DFT-HSE06 gives Sc5Nb2O12 [C2/m] (on the lattice of La5Nb2O12) (remark: doubtful: a missing or small moment may come from starting with too little spin, or none) a density of electronic states g(E) within roughly 0.4 eV on either side of the Fermi level of 0.080 states/eV per atom. DFT (LDA) gives Ba2SrMnReO8 [R3m] a density of electronic states g(E) within roughly 0.4 eV on either side of the Fermi level of 0.646 states/eV per atom, a near-E_F spin polarization of 18.60 % and a max. atomic spin moment m_s of 1.950 μ_B.